DFT results

At the TASK level, a sheet of monoclinic AsSBr (P2$_1$/m) (1L) shows an IP of 6.46 eV.
According to r2SCAN meta-GGA, the (010) surface of monoclinic Cd$_2$HgSe$_2$Te (Cm) (film thickness 11.0 Å) has an IP of 5.64 eV.
According to HSE06 hybrid DFT, the (100) surface of tetragonal Ag$_2$GaBS$_4$ (I$\bar{4}$) (film thickness 5.5 Å) has an IP of 5.91 eV.
At the HISS level, a (11-20) film of lead telluride (roughly 11 Å in thickness, outermost Pb sites occupied by Ge) shows an IP of 4.93 eV.